First-principles data

- C14 Mn2Ti: r²SCAN (remark: in its own antiferromagnetic order) magnetization M 0.00 μ_B/atom